crystal & space group & system & theory & remark & result \\
\hline
the gas-phase ion-pair formation e⁻ + TiCl3(OEt) → TiCl2(OEt)⁺ + Cl⁻ + e⁻ & - & - & B2GP-PLYP-D3(BJ)//ωB97X-D3(BJ) & not checked against measurements & thermodynamic energy threshold E$_{thr}$ at 0 K 8.48 eV \\
sapphire (alumina) & - & silicon interstitial & hybrid DFT (HSE06) & - & Si–O nearest-neighbour bond length for charge +4 1.77 angstrom; Si–O nearest-neighbour bond length for charge +3 1.63 angstrom; Si–O nearest-neighbour bond length for charge +2 1.66 angstrom; Si–O nearest-neighbour bond length for charge 0 1.83 angstrom; Si–O nearest-neighbour bond length for charge -2 1.71 angstrom; Si–Al nearest-neighbour bond length for charge -4 2.15 angstrom \\
bare Ru(0001) & - & reaction Ru(dmbd)(CO)3 → Ru(dmbd)(CO)2* + CO* (Ru(dmbd)(CO)3 = tricarbonyl(2,3-dimethylbutadiene)ruthenium) at a full inhibitor layer of bis(dimethylamino)dimethylsilane (bound by SiMe2(NMe2)2 → SiC6H17N2* + ½ H2; 1.9 per nm²), 1.57 nm² cell, gas at 10 Pa & transition-state theory on optB88-vdW//r2SCAN+rVV10 & not checked against measurements; from a constrained structure, not a true saddle; the inhibitors move aside, over an unknown barrier; the top may be a constrained point on the way into the layer; with estimated vibrations & log10 of the rate constant from the adsorbed state in s⁻¹ at 250 °C -0.8 \\
amorphous Si3N4 with 4.3 NH2 and 4.3 NH per nm² & - & reaction N-H* + MoCl5 → N-MoCl4* + HCl at a full inhibitor layer of pivalic acid (bound by tBuCOOH + NH2* → C5H9O2* + NH3; 3.4 per nm²), less one molecule per cell,, 1.16 nm² cell & optB88-vdW//r2SCAN+rVV10 & not checked against measurements; its edge-sharing tetrahedra may be unusually reactive; one patch of a glass that a learned potential made; the slab has a lower form & ΔE$_{rxn}$ (separated reactants → separated products) -0.10 eV \\
bare C54 TiSi$_{2}$(001) surface & - & reaction Ru(cymene)(chd) → Ru(chd)* + cymene* (Ru(cymene)(chd) = (1,3-cyclohexadiene)(p-cymene)ruthenium), 1.57 nm² cell, gas at 10 Pa & transition-state theory on optB88-vdW//r2SCAN+rVV10 & r2SCAN+rVV10 missed its lab check on sticking probabilities; a by-product's leaving isn't counted; a higher saddle may lie on the way; a lower path may exist; its electronic state is in doubt; other bonds change too; the adsorbed molecule has a nearly broken bond; the product can fall back, so it assumes a further step that takes 1 s; the saddle covers only part of the step; the saddle may be that of another motion; the slab has a lower form; with estimated vibrations & log10(r$_{net}$ / s⁻¹) per site at 150 °C, competing reactions neglected 4.1; log10(r$_{net}$ / s⁻¹) per site at 250 °C, competing reactions neglected 4.1; log10(r$_{net}$ / s⁻¹) per site at 350 °C, competing reactions neglected 4.1; log10(r$_{net}$ / s⁻¹) per site at 450 °C, competing reactions neglected 4.0 \\
ruthenium aluminide & Pm$\bar{3}$m & under a constant hydrostatic pressure of 4 GPa, in shear on (110) along [001], other stresses relaxed, stress and strain counted from the hydrostatic state & DFT (r2SCAN) & run without spin, though a magnetic state lies lower at the highest stress & enthalpy per atom relative to the unsheared state at a shear strain of 1.4% 1.1 meV atom⁻¹; enthalpy per atom relative to the unsheared state at a shear strain of 3.5% 7.0 meV atom⁻¹; enthalpy per atom relative to the unsheared state at a shear strain of 7% 27.6 meV atom⁻¹; enthalpy per atom relative to the unsheared state at a shear strain of 10.5% 60.6 meV atom⁻¹; enthalpy per atom relative to the unsheared state at a shear strain of 14% 103.6 meV atom⁻¹; enthalpy per atom relative to the unsheared state at a shear strain of 17.5% 153.8 meV atom⁻¹ \\
Mo(110) with adsorbed BF$_{3}$ and no other surface species or termination layer & - & coverage 0.89 per nm², intact & r2SCAN+rVV10 & - & q$_{ads}$ (Bader, net) -0.84 e; ΔΦ 0.10 eV \\
quartz (silica) & P3$_{2}$21 & silicon-site arsenic next to oxygen-site carbon, charge 0, spin 1/2, about C1 symmetry, nucleus: O with 1 C at 1.35 Å and 1 Si at 1.64 Å, 1.35 Å from the atom with the most spin & PBEsol on HSE06 geometries & - & isotropic ¹⁷O HFCC -21.7 MHz; ¹⁷O anisotropic HFCC A$_{aniso}$ (A∥ = A$_{iso}$ + 2A_aniso) -21.0 MHz; ¹⁷O nuclear quadrupole coupling e²Qq/h -9.12 MHz; Voronoi atomic spin population ρ 0.126 electrons \\
dissociation step *CHCCHCHCHC → *CCHCHCHC + *CH on the (111) facet of Ir & - & - & harmonic transition-state theory on r2SCAN+rVV10//rev-vdW-DF2 & the same calculation in rev-vdW-DF2 missed its lab check on barriers & log10 of the forward rate coefficient in s⁻¹ at 200 °C 2.4; log10 of the forward rate coefficient in s⁻¹ at 300 °C 4.5; log10 of the forward rate coefficient in s⁻¹ at 400 °C 5.9; log10 of the site-normalized backward rate constant in s⁻¹ at unit coverages, 300 °C -2.0 \\
electron ionization of gaseous Si$_{5}$H$_{12}$ with neutral loss of Si(SiH$_{3}$)$_{3}$ to leave SiH$_{3}$⁺ and 2 free electrons & - & - & PBE0-D3(BJ)//ωB97X-D3(BJ) & not checked against measurements & thermodynamic energy threshold E$_{thr}$ at 0 K 11.28 eV \\
amorphous HfO$_{2}$ with 6.7 OH per 100 Å² of surface & - & (cyclopentadienyl)tris(dimethylamido)hafnium adsorbed on a full inhibitor layer of 3-hexyne (bound by hexyne + H* → C6H11*; 2.5 per nm²), 1.19 nm² cell & r2SCAN+rVV10 & one patch of a glass that a learned potential made & shortest H···H distance between the molecule and an inhibitor 2.24 angstrom; z(Hf, precursor) − z(top heavy atom, undisturbed layer) 2.1 angstrom; Bader net charge of the adsorbate 0.02 e \\
4-layer stack of BN in Ab Bc Cb Bc stacking & - & sites lettered from the bottom, anions in capitals & r2SCAN+rVV10 & - & perpendicular separation of neighbouring atomic planes across the gap between layers 1 and 2 from the bottom 3.278 angstrom; perpendicular separation of neighbouring atomic planes across the gap between layers 2 and 3 from the bottom 3.276 angstrom; perpendicular separation of neighbouring atomic planes across the gap between layers 3 and 4 from the bottom 3.286 angstrom \\